Simulation summary

PET-OMat-S (machine-learned potential) gives AgAl2SiSr (Imm2) a volume of 21.0 Å³/atom.

r²SCAN+D3(BJ) gives Nb2S10TaV (Pm) a volume of 26.9 Å³/atom.